Computed values

Within GGA-PBEsol, hexagonal TaSi$_2$ in #180 (C40, [$\bar{1}$2$\bar{1}$0](0001) shear, all other σ$_{ij}$ = 0) (remark: not checked against measurements) is found to have an engineering shear strain at peak shear stress of 19.2 %.
rutile GeO$_2$:Cl (P42/mnm) with Cl_O on 2.08% of O sites, 1.5×10²¹ cm⁻³ (periodic neutral impurities, r2SCAN lattice of the undoped host, spin-orbit coupling neglected) was studied in HSE06 on r2SCAN geometries (remark: not checked against measurements), where its energy shift of the top of the valence band on doping, with the cores of the host atoms lined up equals -0.016 eV, its Bloch spectral weight of the VB edge equals 96 %, its fraction of the valence band edge state on chlorine equals 2.5 %, its host-core-aligned shift of the conduction band minimum (CBM) with doping equals -0.167 eV, its unfolded spectral weight of the conduction band minimum equals 98 % and its chlorine character of the conduction band edge equals 1.3 %.
A Fe-for-Zn substitution (FeZn) in sphalerite ZnTe (net spin moment: 4 μB for charge 0, 3 μB for charge -1) was studied in HSE, where its transition level ε(−1/0) measured from the VBM equals 1.82 eV and its transition level ε(−1/0) measured down from the CBM equals 0.42 eV.
Within HSE06 on r2SCAN geometries, an O atom (bonded to 2 In and 1 Ga; 3.82 Å from the defect) at an O vacancy (charge +2; the missing O was bonded to 2 In and 1 Ga; nearest metals In at 2.0 Å, Ga at 2.1 Å, In at 2.7 Å, Zn at 3.1 Å and Ga at 3.1 Å) in amorphous In-Ga-Zn oxide (In:Ga:Zn = 4:1:1) (remark: such values missed their lab check; a learned potential made the glass) is found to have an oxygen-17 quadrupolar coupling C_Q of 4.73 MHz.
An O atom (bonded to 1 In and 3 Zn; 3.50 Å from the defect) at an O vacancy (charge +2; the missing O was bonded to 1 Ga and 3 Zn; nearest metals Zn at 2.0 Å, Zn at 2.1 Å, Zn at 2.1 Å, Ga at 2.5 Å and Zn at 3.2 Å) in In-Ga-Zn oxide (amorphous, 1:3:6 metal atomic ratio) was studied in r²SCAN (remark: such values missed their lab check; a learned potential made the glass), where its oxygen-17 quadrupolar coupling C_Q equals 1.59 MHz and its quadrupolar asymmetry equals 0.44.
A surface Ga atom (bonded to 3 O, and to C of the adsorbate; 0.1 Å above the adsorbate-free surface's top heavy atom) beside intact adsorbed acetylacetone (enol) on bare β-Ga2O3(010) (coverage 0.73 per nm²) was studied in HSE06 ΔSCF on r2SCAN+rVV10 geometries (remark: its lab check passed, but had no case like this; the surface is metastable, as it has a lower form; at best metastable, as a reacted form is lower; a bond of the surface opens), where its Ga 2p3/2 binding energy shift relative to the substrate peak equals -0.40 eV.
Within r2SCAN+rVV10//rev-vdW-DF2, H2 adsorbed on Al/Sc-terminated Al3Sc(111) precovered with 6.0 I per nm² (1.16 nm² cell) (remark: the same calculation in rev-vdW-DF2 missed its lab check on clean surfaces) is found to have an adsorption energy, with more negative values meaning stronger binding of -0.04 eV.
Within rev-vdW-DF2, Hf(NH$_2$)Br$_2$ on Hf/N-terminated HfN(100) is found to have an adsorbate net charge from Bader charge analysis of -0.54 e, a ΔΦ upon adsorption (1 adsorbate per 1.03 nm²) of 0.48 eV and a highest harmonic wavenumber of the adsorbate of 3411 1/cm.
Within r²SCAN, a V_O carrying 2 extra F atoms near the SiO$_2$/GaN(1$\bar{1}$00) heterointerface (0.7 Å into the a-SiO$_2$ from interface 1) (remark: one site in one model; not checked against measurements) is found to have a binding energy (positive if bound) relative to 2 separate atoms of interstitial F 3.2 Å into the amorphous SiO2 (Fermi level at the VBM of GaN) of 6.85 eV, a binding energy (positive if bound) relative to 2 separate atoms of interstitial F 3.2 Å into the amorphous SiO2 (Fermi level at mid-gap of GaN) of 4.63 eV and a binding energy (positive if bound) relative to 2 separate atoms of interstitial F 3.2 Å into the amorphous SiO2 (Fermi level at the CBM of GaN) of 2.27 eV.
An ordered monolayer of the carboxylic acid C5H10O2 (R-COOH → RCOO* + ½ H2, R = butyl) on unmodified ZrN (100) surface (3.18 molecules/nm², 1 per cell) was studied in r2SCAN+rVV10 on rev-vdW-DF2 geometries (remark: this kind of calculation missed its lab check; such changes were mostly too negative), where its Φ$_{coated}$ − Φ$_{uncoated}$ equals 0.17 eV.
F-doped 2H-WS$_2$ (P63/mmc, 6.25% of S sites substituted, 2.3×10²¹ cm⁻³) (bulk van der Waals crystal, ordered neutral dopants, lattice fixed at undoped-host r2SCAN+rVV10 values, m (Cs) site, without spin-orbit coupling) was studied in HSE06 on r2SCAN+rVV10 geometries (remark: not checked against measurements; another form is close in energy, and other methods may prefer it), where its spin magnetic moment per dopant atom equals 1 μ_B, its atom-resolved magnetic moment M(F) equals 0.05 μ_B and its magnetic moment μ$_{NN}$ on the neighbors of F equals 0.80 μ_B.
An O atom (bonded to 1 In, 1 Ga and 2 Zn; 3.63 Å from the defect) at an O vacancy holding one H (charge +1; as H on metal; the missing O was bonded to 2 Ga and 2 Zn; nearest metals Zn at 1.7 Å, Ga at 1.9 Å, Ga at 2.3 Å, Zn at 2.4 Å and Ga at 3.4 Å) in amorphous In-Ga-Zn oxide (In:Ga:Zn = 1:3:2) was studied in r²SCAN (remark: such values missed their lab check; a learned potential made the glass), where its oxygen-17 quadrupolar coupling C_Q equals 3.63 MHz and its quadrupolar asymmetry equals 0.55.
CH$_3$CH$_2$OH(ads) → CH$_3$CH$_2$O(ads) + H(ads) on Ru(0001) at a CH$_2$CHCHCH$_2$ precoverage of 2.0 nm⁻² (cell cross-section 1.02 nm^2) was studied in RPBE//rev-vdW-DF2 (remark: the reactant is unbound in this method, so this means little), where its forward barrier E$_a$,fwd, referenced to the adsorbed reactant equals 0.68 eV.
Within GGA-PBEsol, a single W adatom on Ta(110) with Zr in a quarter of its top layer (remark: not checked against measurements; the added element's arrangement is assumed) is found to have an E$_a$ for hopping along the fast-diffusion direction of 1.605 eV and an adatom–surface atom exchange barrier, E$_{ex}$ of 2.162 eV.
Within PBEsol ΔSCF on r2SCAN+rVV10 geometries, a surface Zn atom (bonded to 3 O, and to O of the adsorbate; 1.4 Å below the adsorbate-free surface's top heavy atom) beside the adsorbed product of the step OH* + MeOH → OMe* + H2O on hydroxylated wurtzite ZnO(0001), with 5.6 bridging OH per nm² (coverage 0.92 per nm²) (remark: the slab has an unscreened polarization field; the slab's own field lowers the top's lines by roughly 0.2 eV against the substrate's; its calibration, in a metal, may not carry over; the product may have lower forms) is found to have a Zn 2p3/2 BE (vs. E$_{vac}$ of the adsorbate-free surface, one-point calibration to experiment) of 1024.29 eV.
In at the Mo(110)/β-Si$_3$N$_4$(0001) coincidence interface (1 solute per 1.05 nm², 15:2 surface unit cell match, twist angle 19.5°, Si$_3$N$_4$ strain 3.6% and 1.5%) was studied in RPBE (remark: the same calculation in r2SCAN missed its lab check; an idealized interface, with no sites tried inside the Si3N4; the fracture surfaces are metastable; the parted face has a broken bond, near which the guest sits; includes a transfer of charge that parted faces wouldn't have), where its Rice-Wang embrittlement energy per solute atom, signed negative for embrittlers and positive for cohesion enhancers, solute ending up on the Si$_3$N$_4$ fracture surface equals -1.38 eV.
A Si–vacancy defect pair (SiIn–VP) in zincblende InP in #216 (charge +1, spin 1/2, about Cs symmetry, nucleus: P with 4 In at 2.55 to 2.57 Å, 6.28 Å from the atom with the most spin, mean of 2 alike) was studied in r2SCAN on HSE06 geometries, where its Voronoi atomic spin population ρ equals 0.020 electrons.
a shorted capacitor of polar (Pca21) HfO2 (111) between Ru(0001) electrodes (6 cation planes thick, hcp Ru strained to fit the film, abrupt single-domain model, polarization counted from cubic fluorite, with 1/2 O removed for each outermost cation at its top interface, polarized toward the top interface) was studied in PBEsol on r2SCAN+rVV10 geometries (remark: the same calculation in HSE06 missed its lab check), where its Φ$_n$ (P pointing away from the interface) equals 1.73 eV, its φ$_{Bn}$ at the interface where P points from the film into the electrode equals 1.58 eV, its hole injection barrier at the electrode from which the polarization points away equals 2.61 eV and its Schottky barrier for holes Φ$_{Bp}$ (P toward the contact) equals 2.77 eV.
Within PW6B95-D3(BJ)//ωB97X-D3(BJ), the reaction of GeClF$_3$ with HF to form GeF$_4$ and HCl in the gas phase is found to have a H(products) − H(reactants) at 298 K of 8.8 kJ mol⁻¹.
Within r2SCAN-D4/SMD//B3LYP-D4, Ge–Si bond cleavage in GeH$_2$(SiH$_3$)-SiH$_3$ (a cluster model of SiGe) by OH⁻ in aqueous solution (no extra explicit waters, [etchant] = 1 mol/L, direct path with no adduct formed) (remark: this method missed its lab check; no saddle was found, so a constrained structure stands in for it; with so few waters the separated reactants lie too high, so the etchant seems too reactive) is found to have a free energy ΔG at 25 °C of the first activated complex, in which Ge-O forms as Ge-Si breaks, taking the separated reactants as zero of 68.8 kJ mol⁻¹.
Within r²SCAN, Ni interstitial at the perfect 60° dislocation in cubic Si in #227 (Burgers vector 1/2⟨110⟩, line along ⟨110⟩, glide plane (111), core structure: glide set, with a 5/7 ring and its core atoms paired along the line, one defect per 15.4 Å of line) (remark: this method missed its lab check) is found to have a binding energy to the dislocation (positive = attractive) at a Fermi level 0.21 eV above the VBM of 0.48 eV and a binding energy to the dislocation (positive = attractive) at a Fermi level 0.34 eV above the VBM of 0.48 eV.
Within HSE06 ΔSCF on r2SCAN+rVV10 geometries, a C atom (in a molecule with no bond to the surface; bonded to 3 H and C; one of 2 alike) of intact adsorbed acetylacetone (enol) on amorphous SiO$_2$ with 4.1 OH groups/nm² (adsorbed at a surface density of 0.69 × 10¹⁴ per cm²) (remark: not checked against measurements; one small patch, and a learned potential made the glass; the surface is metastable, as it has a lower form) is found to have a core-level C 1s binding-energy shift relative to C bonded to 3 H and C in gaseous Hacac, a mean over 2 such atoms of -0.42 eV.
One impact of a neutral 50 eV Kr atom on chlorine-terminated Si$_{0.5}$Ge$_{0.5}$ (100) in the 2×1 reconstruction with singly capped dimer atoms (impinging normally, impact parameters 0.53 Å (Cl, 2.0 Å above the top) and 1.22 Å (Ge, at the top), slab 0 K, at the peak-force instant for the projectile) was studied in r2SCAN molecular dynamics (remark: the slab is thin for this impact; one trajectory, not a mean), where its depth of the incident particle beneath the highest host atom (negative when above) equals -3.20 angstrom.
perovskite SrHfO$_3$ with 1 Bi and 1 K for Sr per 8 formula units (minimum-energy configuration among those sampled, fully optimized, Pm symmetry, a ≤ b ≤ c in pseudocubic notation, monodomain, clamped-cell response at 0 K) was studied in r2SCAN+rVV10 with PBEsol's Born charges and ε∞ (remark: this method missed its lab check; the cell is polar, so this may be a frozen ferroelectric's response), where its mean static dielectric constant ε$_0$ equals 38.2, its ε$_s$ along a equals 34.5, its static relative permittivity along the b axis equals 48.0 and its static permittivity parallel to the c axis equals 32.2.
Within RPBE on rescaled r2SCAN geometries, Cl trapped at a vacancy of Rh in RhSi in Pnma (Cl next to 4 Si and 1 Rh) (remark: not checked against measurements) is found to have an interstitial Cl–vacancy binding energy without zero-point correction (positive = attractive) of 3.61 eV and a zero-point-corrected vacancy binding energy E$_{bind}$ of interstitial Cl (ZPE from r2SCAN, positive when binding is favorable) of 3.61 eV.
A Ga atom (bonded to 4 O; 3.56 Å from the defect) at an O vacancy (charge +2; the missing O was bonded to 1 In, 1 Ga and 1 Zn; nearest metals Ga at 2.2 Å, In at 2.5 Å, Zn at 2.6 Å, In at 3.1 Å and Ga at 3.5 Å) in amorphous In-Ga-Zn oxide (In:Ga:Zn = 3:2:1) was studied in r²SCAN (remark: not checked against measurements; a learned potential made the glass; without the cell's charged background, about 0.2 eV higher per unit of positive charge; with the core hole its sign may differ), where its initial-state ΔBE(Ga 1s) vs. the Ga mean in the defect-free film equals 0.20 eV and its initial-state Ga 1s core-level binding energy shift relative to the same atom in the defect-free structure equals -0.07 eV.
1T-ZrSe$_2$ (monolayer, free-standing), defect: Pd adatom was studied in rev-vdW-DF2, where its thermodynamically stable charge state with the Fermi level at mid-gap equals 0.00 e.
Within PBEsol on HSE06 geometries, the H interstitial (H$_\text{i}$) in diamond-cubic Ge in #227 (at the measured lattice, charge 0, spin 1/2, about D3d symmetry, nucleus: Ge with 4 Ge at 2.45 Å, 9.24 Å from the atom with the most spin, mean of 6 alike) (remark: this charge is never the stable one; probably depends on the cell's size) is found to have a Voronoi atomic spin population ρ of 0.004 electrons.
Within HSE, a Na-for-Ga substitution (NaGa) in zincblende GaAs (lowest-energy structure taken separately for each charge) (remark: the spin is unsure) is found to have a Fermi level above E$_V$ at which the stable charge state changes between 0 and -1, for a hydrostatic volume change of -1.5% of 0.200 eV, a Fermi level above E$_V$ at which the stable charge state changes between 0 and -1, for a hydrostatic volume change of +1.5% of 0.213 eV, a thermodynamic transition level 0/-1 above the valence band edge for -2% biaxial strain on (001), in the most stable defect orientation of 0.158 eV, a thermodynamic transition level 0/-1 above the valence band edge for +2% biaxial strain on (001), in the most stable defect orientation of 0.125 eV, a CTL (0/-1) from the valence band edge at -1% strain, [110] uniaxial loading, most favourable orientation of 0.145 eV and a CTL (0/-1) from the valence band edge at +1% strain, [110] uniaxial loading, most favourable orientation of 0.188 eV.
A Ga atom (bonded to 4 O; 2.73 Å from the defect) at interstitial H (charge -1; as H on metal; nearest metals In at 1.9 Å, In at 2.0 Å, Ga at 2.7 Å, In at 3.1 Å and Zn at 3.2 Å) in In-Ga-Zn oxide (amorphous, 2:3:1 metal atomic ratio) was studied in r²SCAN (remark: such values missed their lab check; a learned potential made the glass; usually not the lowest form at this charge; includes a lasting rearrangement of the glass), where its ⁷¹Ga quadrupole coupling C_Q (eQV_zz/h) equals 15.4 MHz and its quadrupolar asymmetry equals 0.54.
Within HSE06 on r2SCAN geometries, a Zn atom (neighbours O at 2.02, 2.03, 2.05, 2.08 and 2.12 Å; nearest metal Zn at 2.92 Å; 3.69 Å from the defect) at interstitial H (charge +1; as a hydroxyl; nearest metals In at 2.7 Å, Zn at 2.7 Å, In at 2.8 Å, In at 2.9 Å and In at 3.2 Å) in amorphous indium zinc oxide with an atomic In:Zn ratio of 5:1 (remark: such values missed their lab check; a learned potential made the glass; includes a lasting rearrangement of the glass) is found to have a ⁶⁷Zn quadrupole coupling C_Q (eQV_zz/h) of 19.7 MHz and a quadrupolar asymmetry of 0.30.
Within r2SCAN+rVV10, the band of the symmetric N-H stretch of weakly hydrogen-bonded NH2 bonded to Si (one mode per cell) at the reacting site before the step N-H* + SiMe3(NMe2) → N-SiMe3* + HNMe2 on amorphous Si$_3$N$_4$ slab bearing 4.3 NH$_2$ and 4.3 NH per square nanometer of surface (supercell cross-section 1.2 nm²) (remark: such values missed their lab check in r2SCAN+rVV10; one small patch, and a learned potential made the glass) is found to have a vibrational frequency in the harmonic approximation of 3442 1/cm and a harmonic frequency with H replaced by D of 2490 1/cm.